{"compound": "gaseous RhCp(CO)(PH3)", "system": "name: carbonyl(cyclopentadienyl)(phosphine)rhodium", "method": "r2SCAN-D4//ωB97X-D3(BJ)", "remark": "not checked against measurements", "vertical ionization energy [eV]": 6.93, "adiabatic ionization energy [eV]": 6.74, "adiabatic electron affinity [eV]": 0.42, "anion vertical detachment energy [eV]": 1.06}
{"compound": "gaseous CoCl2(PH3)", "system": "name: dichloro(phosphine)cobalt", "method": "CCSD(T)//ωB97X-D3(BJ)", "remark": "not checked against measurements", "vertical ionization energy [eV]": 9.40, "vertical electron affinity [eV]": 1.92, "adiabatic electron affinity [eV]": 2.17, "anion vertical detachment energy [eV]": 2.53}
{"compound": "gaseous HfCl3(OCH2CF3)", "system": "name: trichloro(2,2,2-trifluoroethoxo)hafnium", "method": "B2GP-PLYP-D3(BJ)//ωB97X-D3(BJ)", "remark": "not checked against measurements", "vertical ionization energy [eV]": 11.82, "adiabatic ionization energy (the cation is rearranged) [eV]": 10.68, "vertical electron affinity [eV]": -0.09, "adiabatic electron affinity [eV]": 0.87, "anion vertical detachment energy [eV]": 2.39}
{"compound": "gaseous LaH2(NH2)", "system": "name: amidodihydridolanthanum", "method": "ωB97M-V//ωB97X-D3(BJ)", "remark": "not checked against measurements", "vertical ionization energy [eV]": 8.64, "adiabatic ionization energy (the cation is rearranged) [eV]": 6.50, "vertical electron affinity [eV]": 0.37, "adiabatic electron affinity [eV]": 0.48, "anion vertical detachment energy [eV]": 0.57}
{"compound": "gaseous ZrF4(NCMe)", "system": "name: (acetonitrile)tetrafluorozirconium", "method": "PBE0-D3(BJ)//ωB97X-D3(BJ)", "remark": "not checked against measurements", "vertical ionization energy [eV]": 12.63, "adiabatic ionization energy (the cation is rearranged) [eV]": 10.68, "adiabatic electron affinity [eV]": 0.79, "anion vertical detachment energy [eV]": 2.54}
{"compound": "gaseous SiH2(OH)2", "system": "name: dihydroxysilane", "method": "B2GP-PLYP-D3(BJ)//ωB97X-D3(BJ)", "remark": "not checked against measurements", "vertical ionization energy [eV]": 11.67, "adiabatic ionization energy [eV]": 10.55}
{"compound": "gaseous InMe2(nPr)", "system": "name: dimethyl(propyl)indium", "method": "ωB97M-V//ωB97X-D3(BJ)", "remark": "not checked against measurements", "vertical ionization energy [eV]": 8.59, "adiabatic ionization energy [eV]": 7.56, "adiabatic electron affinity [eV]": 0.24, "anion vertical detachment energy [eV]": 0.97}
{"compound": "gaseous WCl3Br", "system": "name: bromotrichlorotungsten", "method": "r2SCAN-D4//ωB97X-D3(BJ)", "remark": "not checked against measurements", "vertical ionization energy [eV]": 8.07, "adiabatic ionization energy [eV]": 7.88, "vertical electron affinity [eV]": 1.45, "adiabatic electron affinity [eV]": 2.00, "anion vertical detachment energy [eV]": 2.59}
{"compound": "gaseous GaF2Cl", "system": "name: chlorodifluorogallium", "method": "ωB97M-V//ωB97X-D3(BJ)", "vertical ionization energy [eV]": 12.87}
{"compound": "gaseous SiF3(OSiH3)", "system": "name: trifluoro(siloxy)silane", "method": "B2GP-PLYP-D3(BJ)//ωB97X-D3(BJ)", "remark": "not checked against measurements", "vertical ionization energy [eV]": 12.32, "adiabatic ionization energy [eV]": 11.21}
{"compound": "gaseous SiH2(CF3)", "system": "name: dihydrido(trifluoromethyl)silicon", "method": "B2GP-PLYP-D3(BJ)//ωB97X-D3(BJ)", "remark": "not checked against measurements", "vertical ionization energy [eV]": 9.49, "adiabatic ionization energy (the cation is rearranged) [eV]": 6.63, "vertical electron affinity [eV]": 1.47, "anion vertical detachment energy [eV]": 2.74}
{"compound": "gaseous InMe(SiMe3)", "system": "name: methyl(trimethylsilyl)indium", "method": "r2SCAN-D4//ωB97X-D3(BJ)", "remark": "not checked against measurements", "vertical ionization energy [eV]": 6.27, "adiabatic ionization energy [eV]": 5.43, "vertical electron affinity [eV]": 0.62, "adiabatic electron affinity [eV]": 1.22, "anion vertical detachment energy [eV]": 1.53}
{"compound": "gaseous C2H5Br", "system": "name: bromoethane", "method": "ωB97M-V//ωB97X-D3(BJ)", "vertical ionization energy [eV]": 10.18, "adiabatic ionization energy [eV]": 10.11}
{"compound": "gaseous AlCpCl", "system": "name: chloro(cyclopentadienyl)aluminium", "method": "r2SCAN-D4//ωB97X-D3(BJ)", "remark": "not checked against measurements", "vertical ionization energy [eV]": 7.22, "adiabatic ionization energy [eV]": 5.98, "vertical electron affinity [eV]": 0.65, "adiabatic electron affinity (the anion is rearranged) [eV]": 1.55, "anion vertical detachment energy (the anion is rearranged) [eV]": 2.72}
{"compound": "gaseous SnMe3(OSiMe3)", "system": "name: trimethyl(trimethylsiloxo)tin", "method": "ωB97M-V//ωB97X-D3(BJ)", "remark": "not checked against measurements", "vertical ionization energy [eV]": 9.35, "adiabatic ionization energy [eV]": 8.63}
{"compound": "gaseous Bi(SiH3)", "system": "name: (silyl)bismuth", "method": "PBE0-D3(BJ)//ωB97X-D3(BJ)", "remark": "not checked against measurements", "vertical ionization energy [eV]": 7.77, "adiabatic ionization energy [eV]": 7.62, "vertical electron affinity [eV]": 1.49, "adiabatic electron affinity [eV]": 1.58, "anion vertical detachment energy [eV]": 1.63}